First-principles data

r²SCAN gives an O atom (bonded to 2 In and 1 Ga at 1.91 to 2.11 Å) in amorphous InGaZnO4 of low density (5.24 g/cm³) (defect-free, quenched sample 7) (remark: such values missed their lab check; a learned potential made the glass) a ¹⁷O quadrupolar coupling constant C_Q of 5.73 MHz and an asymmetry ηQ of the quadrupole coupling tensor of 0.58.